First-principles data

| formula | space group | method | result | experimental value |
|---|---|---|---|---|
| Ta6Pt8Be15 | Fm-3m | r2SCAN meta-GGA | theoretical density 13.40 g/cm^3; decomposition energy (negative if stable) -33 meV per atom; E<sub>coh</sub> 5.83 eV per atom; DOS at E<sub>F</sub> 0.32 per eV per atom | - |
| InSn<sub>2</sub>ON<sub>3</sub> | R-3m, no. 166 | r2SCAN meta-GGA | theoretical density 7.24 g/cm^3; decomposition energy (negative if stable) 62 meV per atom; E<sub>coh</sub> 4.13 eV per atom | - |
| Mg6Ir2B | Pmm2 | r2SCAN meta-GGA | theoretical density 5.52 g/cm^3; E<sub>coh</sub> 3.69 eV per atom; DOS at E<sub>F</sub> 0.326 per eV per atom | - |
| YNi<sub>2</sub>Si<sub>2</sub> | P4/nmm, no. 129 | r2SCAN meta-GGA | theoretical density 5.95 g/cm^3; decomposition energy (negative if stable) -55 meV per atom; E<sub>coh</sub> 5.42 eV per atom; DOS at E<sub>F</sub> 0.50 per eV per atom | - |
| HfNi2Si2 | I4/mmm | DFT (PBEsol) | theoretical density 8.83 g/cm^3; DOS at E<sub>F</sub> 0.49 per eV per atom | - |
| PbHfO<sub>4</sub> | P2/c, no. 13 | r2SCAN meta-GGA | theoretical density 9.57 g/cm^3; decomposition energy (negative if stable) 27 meV per atom; E<sub>coh</sub> 5.78 eV per atom | - |
| Ca<sub>2</sub>Pt<sub>5</sub>Be<sub>4</sub> | Fmmm, no. 69 | r2SCAN meta-GGA | theoretical density 10.53 g/cm^3; decomposition energy (negative if stable) 17 meV per atom; E<sub>coh</sub> 5.21 eV per atom; DOS at E<sub>F</sub> 0.24 per eV per atom | - |
| Ta<sub>2</sub>VCr<sub>3</sub> | P6<sub>3</sub>/mmc, no. 194 | r2SCAN meta-GGA | theoretical density 11.24 g/cm^3; E<sub>coh</sub> 5.18 eV per atom; DOS at E<sub>F</sub> 0.577 per eV per atom | - |
| Ti<sub>4</sub>V<sub>5</sub>Mo<sub>3</sub>B<sub>8</sub>C<sub>4</sub> | Amm2, no. 38 | r2SCAN meta-GGA | theoretical density 6.08 g/cm^3; E<sub>coh</sub> 6.60 eV per atom; DOS at E<sub>F</sub> 0.493 per eV per atom | - |
| TiV | Pm-3m | r2SCAN meta-GGA | theoretical density 5.05 g/cm^3; decomposition energy (negative if stable) -86 meV per atom; E<sub>coh</sub> 4.78 eV per atom; DOS at E<sub>F</sub> 0.62 per eV per atom | - |
| LaCoSi | P4/nmm | r2SCAN meta-GGA | theoretical density 6.19 g/cm^3; decomposition energy (negative if stable) -69 meV per atom; E<sub>coh</sub> 5.08 eV per atom; DOS at E<sub>F</sub> 0.30 per eV per atom | - |
| Cd<sub>2</sub>In<sub>3</sub>Sn<sub>3</sub>O<sub>12</sub> | I2<sub>1</sub>3, no. 199 | r2SCAN meta-GGA | theoretical density 6.99 g/cm^3; decomposition energy (negative if stable) 54 meV per atom; E<sub>coh</sub> 4.34 eV per atom; DOS at E<sub>F</sub> 0.05 per eV per atom | - |
| Be5Zn7AsP7 | P-4m2 | r2SCAN meta-GGA | theoretical density 4.04 g/cm^3; decomposition energy (negative if stable) 39 meV per atom; E<sub>coh</sub> 3.05 eV per atom | - |
| WC | I41md | r2SCAN meta-GGA | theoretical density 15.62 g/cm^3; decomposition energy (negative if stable) 14 meV per atom; E<sub>coh</sub> 7.95 eV per atom; DOS at E<sub>F</sub> 0.03 per eV per atom | WC (P-6m2): cohesive energy = 376 kcal/mol; WC (hexagonal, P-6m2): density = 15.65 g/cm³ (298 K) |
| W<sub>2</sub>Co<sub>3</sub>Ge | P6<sub>3</sub>/mmc, no. 194 | r2SCAN meta-GGA | theoretical density 13.87 g/cm^3; decomposition energy (negative if stable) 72 meV per atom; E<sub>coh</sub> 5.63 eV per atom; DOS at E<sub>F</sub> 0.90 per eV per atom | - |
| MnSc<sub>3</sub>N<sub>4</sub> | Pm-3m, no. 221 | r2SCAN meta-GGA | theoretical density 4.67 g/cm^3; decomposition energy (negative if stable) 34 meV per atom; E<sub>coh</sub> 6.06 eV per atom; DOS at E<sub>F</sub> 0.09 per eV per atom | - |
| MnFe4CoRh2 | P4/mmm | r2SCAN meta-GGA | theoretical density 8.85 g/cm^3; decomposition energy (negative if stable) 18 meV per atom; E<sub>coh</sub> 4.92 eV per atom; DOS at E<sub>F</sub> 0.28 per eV per atom | - |
| TiWB<sub>3</sub> | Cmcm, no. 63 | r2SCAN meta-GGA | theoretical density 9.51 g/cm^3; decomposition energy (negative if stable) 2 meV per atom; E<sub>coh</sub> 7.06 eV per atom; DOS at E<sub>F</sub> 0.25 per eV per atom | - |
| B2 YRh | - | r2SCAN meta-GGA | theoretical density 7.99 g/cm^3; decomposition energy (negative if stable) -81 meV per atom; E<sub>coh</sub> 5.65 eV per atom; DOS at E<sub>F</sub> 0.44 per eV per atom | - |
| BaCN<sub>2</sub> | R-3c, no. 167 | r2SCAN meta-GGA | theoretical density 3.67 g/cm^3; decomposition energy (negative if stable) 52 meV per atom; E<sub>coh</sub> 5.69 eV per atom | BaCN2 (orthorhombic, Pn21a or Pnma): density = 3.11 g/cm³ (single crystal, X-ray density, X-ray diffraction) |
| Ruddlesden-Popper Ba<sub>2</sub>SnO<sub>4</sub> | - | r2SCAN meta-GGA | theoretical density 6.60 g/cm^3; decomposition energy (negative if stable) -30 meV per atom; E<sub>coh</sub> 5.28 eV per atom | Ba2SnO4 (I4/mmm): density = 6.4 g/cm³ (nanostructure, experimental, nanocrystalline powder, hydrostatic in toluene) |
| In3SnO6 | R3 | r2SCAN meta-GGA | theoretical density 7.11 g/cm^3; decomposition energy (negative if stable) 114 meV per atom; E<sub>coh</sub> 4.45 eV per atom; DOS at E<sub>F</sub> 0.09 per eV per atom | - |
| BiGaHf<sub>2</sub>O<sub>8</sub> | P2, no. 3 | r2SCAN meta-GGA | theoretical density 8.86 g/cm^3; decomposition energy (negative if stable) 76 meV per atom; E<sub>coh</sub> 5.92 eV per atom | - |
| Hf<sub>3</sub>P | Cmcm, no. 63 | r2SCAN meta-GGA | theoretical density 12.30 g/cm^3; E<sub>coh</sub> 6.47 eV per atom; DOS at E<sub>F</sub> 0.527 per eV per atom | - |